* Ni2Al3 [P-3m1], Hf migration by the vacancy mechanism, on Al's site, paired with a vacancy of Al: r2SCAN Bader charge of Hf (at the transition state) 1.50 e, magnetic moment of Hf (at the transition state) 0 μB, relaxation volume (at the transition state) 6.2 Å³, shortest Hf-Ni distance (at the transition state) 2.47 Å, shortest Hf-Al distance (at the transition state) 2.84 Å
* Mo(110)–monoclinic HfO2(010)–Mo(110) junction with O added at an areal density of 5.6 nm⁻², Hf atom (bonded to 1 N at 2.03 Å and 5 O at 2.11 to 2.21 Å; bonded to the added N; 3.2 Å into the monoclinic HfO2(010) from the electrode's outer plane) at N on O's site (4.5 Å into the monoclinic HfO2(010) from the electrode's outer plane) in a stack: r2SCAN (remark: one small model of the interface) Bader charge of Hf (ground state) 2.55 e, gain of electrons on the atom with a core hole (in the bands within about 1 eV of the Fermi level) 0.30
* m-hafnium dioxide, complex formed by sulfur incorporated on the oxygen sublattice and aluminum incorporated on the hafnium sublattice, charge state +3, at the O site coordinated by 3 Hf at 2.04–2.14 Å: r2SCAN Bader charge of Hf (one atom 3.7 Å from the defect's centre, the higher in value of 2 sorts there) 2.68 e, Bader charge of O (one atom 3.8 Å from the defect's centre) -1.36 e, Bader charge of O (one atom 5.6 Å from the defect's centre) -1.32 e
* bare (110) face of GaAs, Hf atom (bonded to 3 N and 5 C) of intact adsorbed HfCp(NMe2)3, surface coverage 0.74 nm⁻²: r²SCAN on r²SCAN+rVV10 geometries Bader charge of Hf (ground state) 2.27 e, Bader charge of Hf (with the core hole, counting its charge) 2.19 e, adsorbate's gain of Bader electrons with the core hole (which overstates the charge transfer) 0.22
* hydroxylated α-Al2O3(1-102) surface with 4.1 terminal and 4.1 bridging OH groups per nm², Hf atom (bonded to 4 Cl, and to 3 O of the surface) of intact adsorbed HfCl4, surface coverage 0.82 nm⁻²: r²SCAN on r²SCAN+rVV10 geometries (remark: a bond of the surface opens) Bader charge of Hf (ground state) 2.52 e, Bader charge of Hf (with the core hole, counting its charge) 2.55 e, adsorbate's gain of Bader electrons with the core hole (which overstates the charge transfer) 0.41